Formula, Symmetry, System, Theory, Remark, Result
cubic RuAl, "Pm-3m, #221", "Ti diffusion by exchange with a vacancy, on the Al sublattice, in a pair with one Al vacancy", DFT-r2SCAN, not checked against measurements; the vacancy wasn't relaxed in its final electronic state, "E_b(solute–vacancy), with E_b > 0 for attraction 0.04 eV"
interstitial H in a non-crystalline In-Ga-Zn mixed oxide (In:Ga:Zn = 2:1:2 by moles of metal), -, 161-atom model no. 2, DFT-r2SCAN, a learned potential made the glass; not checked against measurements; the RPA puts such levels lower in energy, "E_CBM − ε(+1/-1) for the lowest-energy site at each q (hydride only at q = -1) -1.15 eV; trap depth below E_C of the (+1/-1) level, with the energetically preferred site taken for each charge -1.01 eV"